Calculated properties

Within r2SCAN, MgCd2WO6 in R3 (+1.5% shear strain between [0001] and [11-20]) is found to have a mean nearest-neighbour distance of 1.990 Å, a shortest Mg–neighbor distance in the first coordination shell of 2.049 Å and a first-shell Mg bond distance (max.) of 2.134 Å.

Ag2ZnSiS2Se2 in Fmm2, no. 42 (with the lattice vectors of Ag2CdSiS2Se2) was studied in HSE06, where its mean nearest-neighbour distance equals 2.353 Å and its avg. NN distance at the Zn site (4 neighbors) equals 2.532 Å.

rock-salt MgSe in Fm-3m (-4.5% uniaxial strain along [111], other dimensions held) was studied in r2SCAN, where its mean nearest-neighbour distance equals 2.696 Å, its shortest Se–neighbor distance in the first coordination shell equals 2.696 Å and its first-shell Se bond distance (max.) equals 2.696 Å.

Nb4ZnSiC2 in P-6m2 (on the lattice of Nb4ZnAlC2) was studied in PBEsol, where its mean nearest-neighbour distance equals 2.335 Å and its avg. NN distance at the Si site (12 neighbors) equals 2.923 Å.

Within r2SCAN, Cd6Ga2N in Fm-3m, no. 225 (with the lattice vectors of Mg6Ga2N) is found to have a mean nearest-neighbour distance of 2.426 Å and an average distance from the Cd site to the atoms in its nearest-neighbour shell of 2.254 Å.

YInS2 in R-3m, no. 166 (with the lattice vectors of ScInS2) was studied in r2SCAN, where its mean nearest-neighbour distance equals 2.772 Å and its avg. NN distance at the Y site (6 neighbors) equals 2.681 Å.

Within HSE06, BaTiTa2O8 in P-3m1, no. 164 (with the lattice vectors of BaTiV2O8) is found to have a mean nearest-neighbour distance of 1.903 Å and an avg. NN distance at the Ta site (4 neighbors) of 1.820 Å.

TiZrGe in I4/mmm, no. 139 (with the lattice vectors of TiVGe) was studied in r2SCAN, where its mean nearest-neighbour distance equals 2.460 Å and its avg. NN distance at the Zr site (8 neighbors) equals 2.637 Å.